DFT results

BaAg$_{2}$SiSe$_{4}$ (I222) / r2SCAN+rVV10 / m$_{e}$* (DOS) 0.24 m_0 / effective density of states in the conduction band at 300 K 2.9e+18 cm⁻³ / spacing of the two lowest CBs 1.47 eV / hole mass 0.38 m_0 / valence-band density-of-states effective mass 0.38 m_0 / valence band effective density of states N$_{v}$ at 300 K 5.8e+18 cm⁻³
C$_{11}$H$_{13}$NO$_{3}$ (P2$_{1}$) / r2SCAN+rVV10 / m$_{e}$* (DOS) 14 m_0 / effective density of states in the conduction band at 300 K 1.3e+21 cm⁻³ / spacing of the two lowest CBs 0.00 eV / hole mass 7.0 m_0 / valence-band density-of-states effective mass 4.8 m_0 / valence band effective density of states N$_{v}$ at 300 K 2.6e+20 cm⁻³
Zn$_{2}$Si$_{2}$As$_{3}$P (C2) / r²SCAN / m$_{e}$* (DOS) 0.73 m_0 / effective density of states in the conduction band at 300 K 1.6e+19 cm⁻³ / spacing of the two lowest CBs 0.19 eV / hole mass 0.35 m_0 / valence-band density-of-states effective mass 0.43 m_0 / valence band effective density of states N$_{v}$ at 300 K 7e+18 cm⁻³
RbLiRuCl$_{6}$ (P312) / r2SCAN+rVV10 / m$_{e}$* (DOS) 11 m_0 / effective density of states in the conduction band at 300 K 8.8e+20 cm⁻³ / energy separation to the next conduction band of the same spin 0.03 eV / energy distance to the bottom of the conduction band of opposite spin 1.47 eV / hole mass 7.0 m_0 / valence-band density-of-states effective mass 4.9 m_0
double perovskite Sm$_{2}$MgIrO$_{6}$ / r²SCAN / m$_{e}$* (DOS) 10 m_0 / effective density of states in the conduction band at 300 K 8.1e+20 cm⁻³ / energy separation to the next conduction band of the same spin 0.00 eV / hole mass 5.2 m_0 / valence-band density-of-states effective mass 10 m_0 / valence band effective density of states N$_{v}$ at 300 K 8.3e+20 cm⁻³
YAlSe$_{3}$ (Pm) / r2SCAN+rVV10 / m$_{e}$* (DOS) 1.3 m_0 / effective density of states in the conduction band at 300 K 3.9e+19 cm⁻³ / spacing of the two lowest CBs 0.69 eV / hole mass 0.72 m_0 / valence-band density-of-states effective mass 2.9 m_0 / valence band effective density of states N$_{v}$ at 300 K 1.2e+20 cm⁻³
BaSn$_{2}$F$_{11}$ (Cmmm) / r²SCAN / m$_{e}$* (DOS) 21 m_0 / effective density of states in the conduction band at 300 K 2.4e+21 cm⁻³ / energy separation to the next conduction band of the same spin 3.45 eV / energy distance to the bottom of the conduction band of opposite spin 3.46 eV / hole mass 5.4 m_0 / valence-band density-of-states effective mass 6.5 m_0
Na$_{2}$AuH$_{5}$ (I4mm) / r²SCAN / m$_{e}$* (DOS) 0.74 m_0 / effective density of states in the conduction band at 300 K 1.6e+19 cm⁻³ / spacing of the two lowest CBs 3.51 eV / hole mass 0.70 m_0 / valence-band density-of-states effective mass 0.80 m_0 / valence band effective density of states N$_{v}$ at 300 K 1.8e+19 cm⁻³